Calculated properties

RbPSeS₂ (Immm, #71) was studied in r²SCAN+rVV10, where its electron effective mass equals 0.86 m₀.

Within r²SCAN+rVV10, RbNaSn2Br6 (R3) is found to have an electron effective mass of 0.70 m₀.